Calculated properties

With AM05, we obtain for Mg2TeSe (P4/mmm) (remark: doubtful: it includes the strain energy of another functional's geometry) a ΔE_mix vs. Fm-3m MgSe and Fm-3m MgTe of 52.31 meV/atom.